## OsB (I41md)
rev-vdW-DF2 results
volume: 10.4 Å³/atom

## Mg2Cd3S2Se3 (R3m)
r2SCAN meta-GGA results
volume: 26.4 Å³/atom

## strontium orthogermanate (Ama2, No. 40), -2% biaxial strain parallel to (010)
DFT (PBEsol) results
volume: 15.1 Å³/atom

## Ca4AsSeSCl (I-4m2), -0.5% uniaxial strain along [100]
r2SCAN meta-GGA results
volume: 25.1 Å³/atom

## rhodium monophosphide (P6_3/mmc, No. 194)
r2SCAN meta-GGA results
volume: 14.4 Å³/atom

## AgSn2 (I4/mcm, No. 140)
PET-MAD-S 1.6 (machine-learned potential) results
volume: 23.4 Å³/atom

## MgCu2ZrTe4 (I-42m, No. 121)
DFT (PBEsol) results
volume: 29.2 Å³/atom

## V2SiO5 (I4_1/amd, No. 141), -3% strain applied along the [001] axis
MACE-MPA-0 (machine-learned potential) results
volume: 11.5 Å³/atom